| crystal | symmetry | functional | formation energy [eV per atom] |
|---|---|---|---|
| In3NSb2 | P3m1 | GGA-PBE | 0.20 |